- cubic I₆PdRb₂, Cs_Rb center, 1 out of 8: SevenNet-0 (machine-learned potential) substitution energy -0.17 eV